crystal, symmetry, case, measured, method, result
Ca2Cd3Sb6Sr4, Pm, -, -, r2SCAN+rVV10, ρ 5.28 g/cc; energy above the convex hull of competing phases 39 meV atom⁻¹; cohesive energy 3.17 eV/atom
Al4Ir, C2/m, -, -, r2SCAN, ρ 6.07 g/cc; energy above the convex hull of competing phases 65 meV atom⁻¹; cohesive energy 4.83 eV/atom; density of states at the Fermi level 0.21 per eV per atom
Mg3BeSe4, I-42m, -, -, r2SCAN+rVV10, ρ 3.51 g/cc; energy above the convex hull of competing phases 51 meV atom⁻¹; cohesive energy 3.81 eV/atom
O2PbSc2, I4/mmm, -, -, r2SCAN, ρ 6.26 g/cc; energy above the convex hull of competing phases 33 meV atom⁻¹; cohesive energy 5.99 eV/atom; density of states at the Fermi level 0.18 per eV per atom
AlO4V, C2/m, -, -, r2SCAN+U, ρ 3.70 g/cc; energy above the convex hull of competing phases 10 meV atom⁻¹
MgRhBi, Ima2, -, -, r2SCAN+rVV10, ρ 9.32 g/cc; energy above the convex hull of competing phases 42 meV atom⁻¹; cohesive energy 3.72 eV/atom; density of states at the Fermi level 0.42 per eV per atom
BaPRb, P4/nmm, -, -, r2SCAN+rVV10, ρ 3.47 g/cc; energy above the convex hull of competing phases 83 meV atom⁻¹; cohesive energy 3.02 eV/atom
Bi2Mg4O9, P-3c1, -, -, r2SCAN, ρ 6.35 g/cc; energy above the convex hull of competing phases -8 meV atom⁻¹; cohesive energy 4.50 eV/atom
HgSc2Se4, Fd-3m, -, -, r2SCAN, ρ 5.58 g/cc; energy above the convex hull of competing phases 5 meV atom⁻¹; cohesive energy 4.14 eV/atom
TiGeTe, P4/nmm, -, -, optB86b-vdW, ρ 6.93 g/cc; energy above the convex hull of competing phases -12 meV atom⁻¹; density of states at the Fermi level 0.16 per eV per atom
Fe6Ge16Si3, R-3m, -, -, r2SCAN, ρ 5.63 g/cc; energy above the convex hull of competing phases 92 meV atom⁻¹; cohesive energy 4.16 eV/atom; density of states at the Fermi level 0.17 per eV per atom
N5ScTi4, I4/m, -, -, r2SCAN, ρ 5.19 g/cc; energy above the convex hull of competing phases 16 meV atom⁻¹; cohesive energy 6.65 eV/atom; density of states at the Fermi level 0.40 per eV per atom
wurtzite GaAs, P63mc, -, "GaAs (F-43m): cohesive energy = 3.17 eV per atom (enthalpy of atomisation); GaAs (zincblende, F-43m): density = 5.32 g/cm³ (300 K)", r2SCAN+rVV10, ρ 5.34 g/cc; energy above the convex hull of competing phases 12 meV atom⁻¹; cohesive energy 3.48 eV/atom
HNa, F-43m, -, "HNa (Fm-3m): cohesive energy = 91.8 kcal/mol (298 K); HNa (rock-salt, Fm-3m): density = 1.4 g/cm³", r2SCAN, ρ 1.14 g/cc; energy above the convex hull of competing phases 69 meV atom⁻¹; cohesive energy 1.93 eV/atom
Ge2Li2S5, Pmm2, -, -, r2SCAN+rVV10, ρ 2.82 g/cc; energy above the convex hull of competing phases 24 meV atom⁻¹; cohesive energy 3.77 eV/atom
CSi, Pnnm, -, "CSi (6H, P63mc): density = 3.22 g/cm³ (ceramic, commercial pressure-densified, proprietary additives); CSi (phase not stated): cohesive energy = 295 kcal/mol", r2SCAN, ρ 3.18 g/cc; energy above the convex hull of competing phases 41 meV atom⁻¹; cohesive energy 6.40 eV/atom
Ag3O5Rb11, R-3m, -, -, r2SCAN+rVV10, ρ 4.67 g/cc; energy above the convex hull of competing phases 39 meV atom⁻¹; cohesive energy 2.58 eV/atom; density of states at the Fermi level 0.09 per eV per atom
Zr8Tc, P-1, no spin, -, r2SCAN, ρ 6.90 g/cc; cohesive energy 5.84 eV/atom; density of states at the Fermi level 1.102 per eV per atom
GeTe2, Fdd2, -, -, r2SCAN, ρ 4.75 g/cc; energy above the convex hull of competing phases 12 meV atom⁻¹; cohesive energy 2.84 eV/atom
rutile F2Zn, -, -, "density = 4.95 g/cm³ (tetragonal), cohesive energy = 244.8 kcal/mol (298 K, atomization enthalpy)", r2SCAN, ρ 4.94 g/cc; energy above the convex hull of competing phases -2561 meV atom⁻¹; cohesive energy 3.64 eV/atom
C2W3, R-3c, -, -, r2SCAN, ρ 16.34 g/cc; cohesive energy 7.73 eV/atom; density of states at the Fermi level 0.61 per eV per atom
CaOs3PdSb12, R-3, -, -, r2SCAN, ρ 8.76 g/cc; cohesive energy 3.86 eV/atom; density of states at the Fermi level 0.002 per eV per atom
AlGe2Pt5Si2Ti5, I-4m2, -, -, r2SCAN, ρ 9.22 g/cc; energy above the convex hull of competing phases 31 meV atom⁻¹; cohesive energy 5.81 eV/atom; density of states at the Fermi level 0.45 per eV per atom
K3LiTe, P-6m2, -, -, r2SCAN, ρ 1.66 g/cc; energy above the convex hull of competing phases 61 meV atom⁻¹; cohesive energy 1.98 eV/atom; density of states at the Fermi level 0.38 per eV per atom
Bi2O7Ti2, P41212, -, -, r2SCAN, ρ 7.34 g/cc; energy above the convex hull of competing phases 33 meV atom⁻¹; cohesive energy 5.47 eV/atom
TaZn5, Cmmm, -, -, r2SCAN, ρ 9.64 g/cc; energy above the convex hull of competing phases 60 meV atom⁻¹; cohesive energy 2.55 eV/atom; density of states at the Fermi level 0.30 per eV per atom
MgZr2N3, C2/c, -, -, r2SCAN, ρ 5.95 g/cc; energy above the convex hull of competing phases 21 meV atom⁻¹; cohesive energy 6.30 eV/atom; density of states at the Fermi level 0.22 per eV per atom
Na3Al2V3O12, Ia-3d, -, -, r2SCAN, ρ 3.51 g/cc; energy above the convex hull of competing phases -16 meV atom⁻¹; cohesive energy 5.64 eV/atom
GaMg2N4Sb, I-4, -, -, r2SCAN, ρ 4.77 g/cc; energy above the convex hull of competing phases 11 meV atom⁻¹; cohesive energy 4.05 eV/atom
GeLi2Se3, Imm2, -, -, r2SCAN+rVV10, ρ 3.87 g/cc; energy above the convex hull of competing phases 13 meV atom⁻¹; cohesive energy 3.44 eV/atom
As4SiSr4, P-43n, -, -, r2SCAN+rVV10, ρ 4.39 g/cc; energy above the convex hull of competing phases -51 meV atom⁻¹; cohesive energy 4.00 eV/atom
NdSnZn3, I4mm, -, -, r2SCAN, ρ 7.44 g/cc; density of states at the Fermi level 0.227 per eV per atom